crystal	space group	functional	calculated band gap [eV]
Sr$_{2}$Zn$_{3}$	Cmcm	r2SCAN	0.00